Computed values

PbLa2ReO6 (C2), no spin by DFT-r2SCAN -> V/N 16.9 Å^3/atom
Cu13Ti5Se16 (I-42m) by r2SCAN+rVV10 (remark: the magnetic order is undecided) -> magnetization M 0.03 μB/atom
Be2GaPTe2 (P3m1, trigonal) by DFT-r2SCAN -> bulk modulus B 67 GPa
Bi2CsCuS4 (P-3m1, trigonal) by r2SCAN+rVV10 -> volumetric mass density 5.42 g/cm^3, decomposition energy ΔEd (compound minus competing phases) 85 meV atom⁻¹, atomization energy per atom 3.38 eV atom⁻¹